First-principles data

formula  symmetry  theory  result
Ga2MoNb2  P4/mbm  r²SCAN  zz component of the Nb electric-field-gradient tensor in its principal axis system -1.32 ×10²¹ V/m²; niobium electric field gradient (EFG) asymmetry parameter 0.64; absolute value of eQV_zz/h at the niobium nucleus 10.2 MHz; maximum niobium nuclear quadrupole resonance (NQR) frequency 1.64 MHz; zz component of the Mo electric-field-gradient tensor in its principal axis system 3.11 ×10²¹ V/m²; molybdenum electric field gradient (EFG) asymmetry parameter 0.00
HfRhLi4O6  C2  r²SCAN  magnetization 0.10 T
Na4CdTeO6  C2  r²SCAN shifted to the HSE06 gap  refractive index at 589 nm normal to the ab plane 1.77; nb(589 nm) 1.80; refractive index at 589 nm for light polarized along a 1.80
RuCoSrO6  P312  r²SCAN+U  Pugh's ratio B/G 2.41; compressional wave velocity 5.80 km s⁻¹; transverse elastic wave velocity vt 3.00 km s⁻¹; average sound velocity 3.36 km s⁻¹; ΘD 427 K; amorphous limit of the lattice thermal conductivity 1.2 W/m·K
Cu3Pt4Fe2  C2/m  r²SCAN  density of states at the Fermi level 0.40 per eV per atom
Al2Na2As3  P2_1/c  r²SCAN  Bader volume averaged over Na sites 10.5 Å^3; Bader volume averaged over Al sites 7.7 Å^3; Bader volume averaged over As sites 40.9 Å^3
VU2Rb2S6  C2/m  HSE06  calculated direct gap Eg^dir 1.88 eV
K4Pa3USe8  R-3m  r²SCAN+rVV10  partial DOS of Pa 6d states at EF per eV and Pa atom 0.42; partial DOS of Pa 5f states at EF per eV and Pa atom 1.03; partial DOS of U 6d states at EF per eV and U atom 0.57; partial DOS of U 5f states at EF per eV and U atom 0.31; partial DOS of Se 4p states at EF per eV and Se atom 0.041
Cr2La2BaO7  I4/mmm  r²SCAN+U  electron effective mass m* 1.00 m0
ordered Cd0.5Zn0.5O  P2_1  HSE06  calculated energy band gap 1.40 eV
Sr2FeC2N2  Ibam  r²SCAN  zz component of the Sr electric-field-gradient tensor in its principal axis system -3.32 ×10²¹ V/m²; strontium electric field gradient (EFG) asymmetry parameter 0.94; absolute value of eQV_zz/h at the strontium nucleus 24.5 MHz; maximum strontium nuclear quadrupole resonance (NQR) frequency 3.78 MHz; zz component of the Fe electric-field-gradient tensor in its principal axis system -8.35 ×10²¹ V/m²; iron electric field gradient (EFG) asymmetry parameter 0.10
Sc2Y2La  P4/mbm  r²SCAN  average La Bader charge 0.76 e